Compound & System & Functional & Remark & Result \\
\hline
elementary step BCl$_2$* → BCl* + Cl* on B-covered Ru(0001) with 23.6 preadsorbed B atoms per nm² & simulation cell of 1.02 nm² in the surface plane & r²SCAN+rVV10//rev-vdW-DF2 & the same calculation in rev-vdW-DF2 missed its lab check on clean surfaces' barriers; the layer has a lower arrangement that the search missed; the barrier may be too high, as the path starts above the reactants' lowest state; the surface itself rearranges; the layer rearranges into a lower form than its reference; the search may have missed a lower arrangement of the layer & E$_a$ from the adsorbed reactant 0.60 eV; ΔE$_a$,app (covered − clean), with gas-phase reference states 1.04 eV \\
decomposition of surface-bound Mo(PF)F$_2$ to surface-bound Mo(PF)F and fluorine adatom on Mo(110) & - & optB88-vdW//rev-vdW-DF2 & the same calculation in rev-vdW-DF2 missed its lab check & E$_a$ from the adsorbed reactant 0.17 eV \\
the reaction Al(C2H5)Cl* → AlCl* + C2H5* on Al-terminated θ-CuAl2(001) & - & r²SCAN+rVV10//rev-vdW-DF2 & the same calculation in rev-vdW-DF2 missed its lab check & E$_a$ from the adsorbed reactant 0.63 eV \\
decomposition of surface-bound Rh(CH$_2$CHCHCH$_2$) to surface-bound Rh(CH$_2$CHCCH$_2$) and hydrogen adatom on Rh(211) & - & r²SCAN+rVV10//rev-vdW-DF2 & the same calculation in rev-vdW-DF2 missed its lab check; the slab's lower magnetic state isn't used & E$_a$ from the adsorbed reactant 0.77 eV \\
dissociation of adsorbed SiH$_3$Cl into SiH$_3$* and Cl* on Si-terminated Mo$_5$Si$_3$(110) & - & optB88-vdW//rev-vdW-DF2 & the same calculation in rev-vdW-DF2 missed its lab check; a lower path, on which other bonds change too, may exist; it probably has a faster way to split & E$_a$ from the adsorbed reactant 1.05 eV; transition-state level on the energy profile, with the gas-phase reactant as zero -0.14 eV \\
reaction Ni(CH$_2$CHCH$_2$)$_2$(a) → Ni(CH$_2$CHCH$_2$)(CH$_2$CHCH)(a) + H(a) on δ-Ni$_2$Si(100), Ni termination, b < a < c axis convention & - & optB88-vdW//rev-vdW-DF2 & the same calculation in rev-vdW-DF2 missed its lab check & E$_a$ from the adsorbed reactant 0.62 eV; transition-state level on the energy profile, with the gas-phase reactant as zero -2.10 eV \\
the reaction AlH(hfac)* → AlH* + hfac* on Ir(111) & hfac: hexafluoroacetylacetonate & RPBE//rev-vdW-DF2 & a bond is so stretched that an adsorbate may be little more than its pieces & E$_a$ from the adsorbed reactant 1.76 eV \\
reaction Ti(N(CH3)2)Cl2* → Ti(N(CH3)2)Cl* + Cl* on Si-terminated C54-TiSi2(111) & - & r²SCAN+rVV10//rev-vdW-DF2 & the same calculation in rev-vdW-DF2 missed its lab check & E$_a$ from the adsorbed reactant 0.50 eV \\
NH* + * → H* + N* on Si-terminated tetragonal MoSi$_2$(112), with * a surface site & - & RPBE//rev-vdW-DF2 & - & E$_a$ from the adsorbed reactant 1.28 eV \\
the reaction SiI2OC(CH3)(CHC(CH3)(O))* → SiIOC(CH3)(CHC(CH3)(O))* + I* on Si-terminated CoSi2(111) & - & r²SCAN+rVV10//rev-vdW-DF2 & the same calculation in rev-vdW-DF2 missed its lab check & E$_a$ from the adsorbed reactant 0.00 eV \\
bond scission of adsorbed AlH(CH$_3$)$_2$ that gives AlH(CH$_3$)* and CH$_3$* on the Al-terminated (110) surface of Al$_3$Ta & - & optB88-vdW//rev-vdW-DF2 & the same calculation in rev-vdW-DF2 missed its lab check & E$_a$ from the adsorbed reactant 0.53 eV; transition-state level on the energy profile, with the gas-phase reactant as zero -1.12 eV \\
fragmentation CH$_3$NH(a) → CH$_3$(a) + NH(a) on (10-11)-oriented ε-TaN with nitrogen termination & - & optB88-vdW//rev-vdW-DF2 & the same calculation in rev-vdW-DF2 missed its lab check & E$_a$ from the adsorbed reactant 1.33 eV \\
MoO$_2$Cl* → MoO$_2$* + Cl* on the Mo/N-terminated β-Mo$_2$N(001) surface & - & RPBE//rev-vdW-DF2 & - & E$_a$ from the adsorbed reactant 0.50 eV \\
Cl loss from cyclic CH(SiCl$_2$)CHCHCHCH* to cyclic CH(SiCl)CHCHCHCH* and adsorbed Cl on Si-terminated TaSi$_2$(10-12) & - & optB88-vdW//rev-vdW-DF2 & the same calculation in rev-vdW-DF2 missed its lab check & E$_a$ from the adsorbed reactant 0.34 eV \\
H elimination from cyclo[CH$_2$CH$_2$CH$_2$CH$_2$CH$_2$CH$_2$CH$_2$CH$_2$]* to give cyclo[CH$_2$CH$_2$CH$_2$CH$_2$CH$_2$CH$_2$CH$_2$CH]* + H* on the Si-terminated (011) face of PtSi (b < a < c) & - & optB88-vdW//rev-vdW-DF2 & the same calculation in rev-vdW-DF2 missed its lab check & E$_a$ from the adsorbed reactant 1.33 eV; transition-state level on the energy profile, with the gas-phase reactant as zero 0.59 eV \\
the reaction CHNH2* → CHNH* + H* on Al/Ni-terminated NiAl(110) & - & RPBE//rev-vdW-DF2 & - & E$_a$ from the adsorbed reactant 1.09 eV \\